substitutional N on the O site in amorphous Ga-Zn-O (Ga:Zn = 1:1), charge -1, as a nitride ion, with N bonded to Zn at 1.79 Å, Ga at 1.83 Å, Ga at 1.86 Å; r2SCAN (remark: a learned potential made the glass); ω_max of the defect (harmonic, host fixed): 801 cm⁻¹; net atomic charge of that N from Bader analysis: -1.54 e
decomposition of adsorbed Ru(PF2)(PF3)2 to adsorbed Ru(PF2)(PF3) and adsorbed PF3 on the Ru(0001) surface; RPBE//rev-vdW-DF2 (remark: an earlier saddle may be higher); reaction barrier measured from the adsorbed reactant: 0.53 eV
copper (Cu) (No. 225), random substitution of copper by phosphorus, defect-to-lattice-site ratio 12.0:100; r2SCAN on PBEsol geometries; density of states at the Fermi level: 0.28 states/(eV atom)
Ga-doped monoclinic ZrO2 (P21/c) with Ga on 6.25% of cation sites and charge-compensating vacancies on 1.56% of O sites, in-plane lattice fixed to the polar phase's (111) plane at +3% biaxial strain, most stable orientation of this phase, one Zr30Ga2O63 special quasirandom structure; r2SCAN+rVV10; average volume per cation: 34.19 Å^3; average in-plane normal stress, (σ_1 + σ_2)/2, tension positive: 0.4 GPa
hydroxylated monoclinic ZrO2(-111) surface (4.5 bridging OH/nm²), C atom (in C7H12NOZr; bonded to 3 H and N; one of 2 alike) of the adsorbed product of the step O-Zr(C5H5)(NMe2)2* + H2O → O-Zr(C5H5)(NMe2)(OH)* + HNMe2 (earlier: ZrCp(NMe2)3 binds at O-H and loses NMe2 as HNMe2), adsorption density 0.75 nm⁻²; r2SCAN on r2SCAN+rVV10 geometries (remark: the product may have lower forms); Bader effective charge of carbon in the ground state: 0.25 e; Bader charge of C with the core hole (hole charge included): -0.81 e; Bader electrons gained by the adsorbate upon core-hole creation (overestimates the charge transfer): 0.17
gallium(III) nitride (GaN), point defect Pt(i), M_tot = 0 μ_B at q = +4, M_tot = 1 μ_B at q = +3; r2SCAN (remark: one charge is never the lowest (negative U); one charge would lose its carrier to a band; this method missed its lab check); trap level E_t − E_v (+4/+3): -0.29 eV; trap depth E_c − E_t (+4/+3): 2.65 eV
2×1 reconstruction of the clean Si(001) surface, reaction AsH3(g) → AsH2* + H* (dissociative adsorption; AsH2 goes to the Si atom and H to the Sb atom) at the two atoms of one dimer (bare Si and bare Sb), surface supercell of 2.36 nm²; r2SCAN+rVV10; ZPE correction to the transition state energy, referenced to the separated reactants: -0.05 eV; change in zero-point energy from the separated reactants to the product: 0.02 eV
MoSi2 (I4/mmm), free-standing 1.81 nm thick (110) film, 8 atomic layers, with 5.6 F atoms/nm² adsorbed in an ordered layer on the top face, 300 K, current along [1-1-1]; r2SCAN (remark: not checked against measurements); ballistic Landauer conductance per unit width at μ − E_F = -0.2 eV: 7.71 G₀/nm; ballistic Landauer conductance per unit width at μ − E_F = -0.1 eV: 6.74 G₀/nm; ballistic Landauer conductance per unit width at μ − E_F = +0.1 eV: 5.14 G₀/nm; ballistic Landauer conductance per unit width at μ − E_F = +0.2 eV: 5.21 G₀/nm
α-cristobalite SiO2 cut along the (101) plane and hydroxylated to 4.9 Q³ Si–OH groups per nm², etch step (*O)3Si(CF3) + HF(g) → (*O)2SiF(CF3) + *OH (HF breaking the Si-O back bond), in-plane cell area of 1.63 nm²; HSE06-D3(BJ)//r2SCAN+rVV10 with a CCSD(T) cluster correction (remark: r2SCAN+rVV10 missed its lab check on barriers); E_a (from the adsorbed state): 1.65 eV; transition state energy E_TS referenced to the free reactants: 1.18 eV; activation energy of the reverse reaction: 1.43 eV
neutral H atom interacting with a neutral Sn atom in vacuum, lowest electronic state found, head-on collision, vs. center-of-mass energy; scalar-relativistic LDA (remark: not checked against measurements); closest-approach distance at 1000 eV: 0.2015 Å; closest-approach distance at 3000 eV: 0.1079 Å
one Au atom on a free-standing octahedral (1T) HfSe2 monolayer missing one Se atom from its upper face; r2SCAN+rVV10 (remark: this method missed its lab check); E_bind at the most favourable binding site, free-atom reference, positive when bound: 4.80 eV; transition-state energy for penetration relative to the free atom: -0.92 eV; energy at the most stable site relative to bulk Au: -0.99 eV; formation energy of the pass-through transition state, referenced to bulk Au: 2.89 eV; energy change from an adatom on the pristine sheet to the most stable site: -3.37 eV; ΔE_TS for passing through the sheet (ref. adatom on pristine sheet): 0.51 eV
gas-phase dissociative electron attachment e⁻ + VO(OiPr)2 → V(OiPr)2 + O⁻; B2GP-PLYP-D3(BJ)//ωB97X-D3(BJ) (remark: not checked against measurements); thermodynamic threshold (T = 0 K): 4.97 eV
bare Co(0001), inhibitor layer of butylphosphonic acid (bound by BuPO3H2 → PC4H10O3* + ½ H2), 1.47 nm² cell, 0.7 molecules per nm²; r2SCAN+rVV10; A_vdW/A_surface, with A_vdW the area covered by the molecules' van der Waals spheres: 0.26; maximum opening diameter: 8.1 Å; mean height of the topmost atoms of the molecules above the surface: 5.2 Å
SiH2Cl2 adsorbate on a fluorinated α-Al2O3(0001) slab, 15.3 bridging F atoms/nm², not dissociated, surface concentration 0.73E14 cm-2; r2SCAN+rVV10; surface deformation energy: 0.00 eV; adsorbate strain energy (distortion/interaction analysis): 0.00 eV; E_int between the deformed adsorbate and surface: -0.27 eV; change in nonlocal dispersion energy on adsorption: -0.21 eV; ΔE_ZPE on adsorption: 0.01 eV; highest normal-mode wavenumber of the adsorbate in the harmonic approximation: 2283 cm⁻¹
gas-phase dissociative ionization e⁻ + CH2=NH → CH2⁺ + NH + 2 e⁻, parent molecule: methanimine; CCSD(T)//ωB97X-D3(BJ); thermodynamic threshold (T = 0 K): 17.02 eV
amorphous InGaZnO4, O atom (bonded to 1 Ga and 2 Zn; 3.95 Å from the defect) at an O vacancy holding one H (charge -1; as H on metal; the missing O was bonded to 1 In, 1 Ga and 2 Zn; nearest metals Zn at 1.9 Å, Zn at 2.1 Å, In at 2.7 Å, Ga at 2.7 Å and Zn at 3.1 Å); r2SCAN (remark: not checked against measurements; a learned potential made the glass; metals trap two of the electrons, and in HSE06 such forms are almost never as stable as charge +1; without the cell's charged background, about 0.2 eV higher per unit of positive charge; with the core hole its sign may differ); initial-state O 1s binding energy relative to the average for oxygen in the defect-free film: -0.60 eV; initial-state oxygen 1s core-electron binding energy minus that of the same atom without the defect: -0.32 eV